First-principles data

1. triclinic CdMgSi$_{2}$As$_{2}$P$_{2}$ in No. 1, carriers: holes: PBEsol, with HSE06's band energies (remark: not converged) hole mobility from full matrix elements, along the best axis 490 cm²/(V s)